DFT results

According to PBEsol, a (100)-oriented CeSF surface [P4/nmm] (13.6 Å thick) has a mean distance to the nearest neighbour of 2.568 Å, a distance between the film's outermost nuclei of 13.65 Å and a shortest distance between two atoms of 2.294 Å.
At the r2SCAN level, the (100) surface of SrAuIn [Pnma] (3.8 Å film) shows a mean distance to the nearest neighbour of 2.897 Å, a distance between the film's outermost nuclei of 2.859 Å and a shortest distance between two atoms of 2.784 Å.
According to HSE06, a (010)-oriented BiYO₄ surface [C2/c] (5.5 Å thick) has a mean distance to the nearest neighbour of 2.019 Å, a distance between the film's outermost nuclei of 4.784 Å and a shortest distance between two atoms of 1.981 Å.
According to HSE06, a (001)-oriented SnLi₂F₆ surface [P4₂/mnm] (13.8 Å thick) has a mean distance to the nearest neighbour of 1.957 Å, a distance between the film's outermost nuclei of 12.09 Å and a shortest distance between two atoms of 1.862 Å.
According to PBEsol, a (001)-cut slab of Fe₂NiSe₄ (t ≈ 10 Å, outermost Se atoms replaced with S) has a mean distance to the nearest neighbour of 2.234 Å, a height between the outermost atoms of 9.638 Å and a distance from a replaced site to the nearest atom of the rest of the film of 2.066 Å.
According to HSE06, a (010)-oriented ZnCdMg₂Se₄ surface [Cm] (4.2 Å thick) has a mean distance to the nearest neighbour of 2.456 Å, a distance between the film's outermost nuclei of 2.951 Å and a shortest distance between two atoms of 2.390 Å.
At the HSE06 level, a (10-11)-oriented HfMgO₃ surface [R-3] (17.5 Å thick) shows a mean distance to the nearest neighbour of 1.999 Å, a distance between the film's outermost nuclei of 16.72 Å and a shortest distance between two atoms of 1.884 Å.
At the HSE06 level, a (11-20)-oriented ZnCd₂SSe₂ surface [P3m1] (8.3 Å thick) shows a mean distance to the nearest neighbour of 2.454 Å, a distance between the film's outermost nuclei of 6.994 Å and a shortest distance between two atoms of 2.268 Å.
According to r2SCAN, a (001)-oriented Ni₆Pt₅Co surface [Immm] (11.2 Å thick) has a mean distance to the nearest neighbour of 2.525 Å, a distance between the film's outermost nuclei of 9.412 Å and a shortest distance between two atoms of 2.436 Å.
At the r2SCAN level, a (110)-oriented AuNiTi₂ surface [P4mm] (8.9 Å thick) shows a mean distance to the nearest neighbour of 2.514 Å, a distance between the film's outermost nuclei of 6.875 Å and a shortest distance between two atoms of 2.320 Å.
According to r2SCAN, a (110)-oriented RuMoHf₂ surface [P4/mmm] (4.6 Å thick) has a mean distance to the nearest neighbour of 2.646 Å, a distance between the film's outermost nuclei of 2.477 Å and a shortest distance between two atoms of 2.645 Å.
At the PBEsol level, a (010)-cut slab of CuGeSiP₃ (~8 Å thick, indexed on the ordered crystal's axes, outermost P replaced by As) shows a mean distance to the nearest neighbour of 2.254 Å, a height between the outermost atoms of 6.872 Å and a distance from a replaced site to the nearest atom of the rest of the film of 2.299 Å.
At the r2SCAN level, a (001)-oriented IrTaSi surface [Pnma] (3.6 Å thick) shows a mean distance to the nearest neighbour of 2.430 Å, a distance between the film's outermost nuclei of 2.258 Å and a shortest distance between two atoms of 2.327 Å.
At the r2SCAN level, a (11-20)-oriented AuMg₂Ba surface [R3m] (4.8 Å thick) shows a mean distance to the nearest neighbour of 2.853 Å, a distance between the film's outermost nuclei of 2.966 Å and a shortest distance between two atoms of 2.651 Å.
At the PBEsol level, a (11-20)-oriented GaInAsSb surface [P3m1] (8.6 Å thick) shows a mean distance to the nearest neighbour of 2.532 Å, a distance between the film's outermost nuclei of 7.027 Å and a shortest distance between two atoms of 2.406 Å.
At the r2SCAN level, a (110)-oriented PdSc₂Mg₂ surface [I4/mmm] (4.6 Å thick) shows a mean distance to the nearest neighbour of 2.765 Å, a distance between the film's outermost nuclei of 2.267 Å and a shortest distance between two atoms of 2.631 Å.
According to r2SCAN, a (110)-oriented Al₂YLa surface [P4/mmm] (10.3 Å thick) has a mean distance to the nearest neighbour of 3.133 Å, a distance between the film's outermost nuclei of 8.576 Å and a shortest distance between two atoms of 3.076 Å.
According to PBEsol, a (110)-oriented SnSTe surface [Imma] (8.3 Å thick) has a mean distance to the nearest neighbour of 2.625 Å, a distance between the film's outermost nuclei of 6.148 Å and a shortest distance between two atoms of 2.484 Å.
According to PBEsol, a (110)-cut slab of RuMnNbTi (t ≈ 9 Å, outermost Mn atoms replaced with Ni) has a mean distance to the nearest neighbour of 2.544 Å, a height between the outermost atoms of 6.559 Å and a distance from a replaced site to the nearest atom of the rest of the film of 2.468 Å.
According to r2SCAN, a (001)-oriented V₂SrO₆ surface [C2/c] (5.6 Å thick) has a mean distance to the nearest neighbour of 1.757 Å, a distance between the film's outermost nuclei of 7.359 Å and a shortest distance between two atoms of 1.596 Å.
At the PBEsol level, a (11-20)-cut slab of NiBaF₆ (t ≈ 11 Å, outermost F atoms replaced with Br) shows a mean distance to the nearest neighbour of 2.017 Å, a height between the outermost atoms of 12.15 Å and a distance from a replaced site to the nearest atom of the rest of the film of 2.778 Å.
At the HSE06 level, a (010)-oriented CuAgCs₂O₄ surface [Amm2] (10.4 Å thick) shows a mean distance to the nearest neighbour of 2.107 Å, a distance between the film's outermost nuclei of 8.073 Å and a shortest distance between two atoms of 1.820 Å.
According to r2SCAN, the (100) surface of CrP2 [C2/m] (17.6 Å film) has a mean distance to the nearest neighbour of 2.301 Å, a distance between the film's outermost nuclei of 16.00 Å and a shortest distance between two atoms of 2.188 Å.
At the PBEsol level, a (001)-cut slab of ScTbGe (t ≈ 8 Å, outermost Tb atoms replaced with Lu) shows a mean distance to the nearest neighbour of 2.942 Å, a height between the outermost atoms of 5.055 Å and a distance from a replaced site to the nearest atom of the rest of the film of 3.002 Å.